{"formula": "monoclinic hafnia", "sg": "P2_1/c", "case": "silver-on-hafnium substitution (AgHf), +2 charge state, S = 1/2, symmetry close to C1", "xc": "r²SCAN on HSE06 geometries", "total silver spin population [electrons]": 0.00, "total hafnium spin population [electrons]": -0.03, "total oxygen spin population [electrons]": 1.03}
{"formula": "wurtzite zinc(II) oxide", "sg": "P6_3mc", "case": "tin–silver defect pair (SnZn–AgZn), +2 charge state, S = 1/2, symmetry close to C1", "xc": "HSE06", "total silver spin population [electrons]": 0.43, "total oxygen spin population [electrons]": 0.55, "total tin spin population [electrons]": 0.00, "total zinc spin population [electrons]": 0.02}